Calculations on MgCdHg2Se4 (I-42m, tetragonal) with GGA-PBEsol yield an enthalpy of formation of -0.54 eV per atom.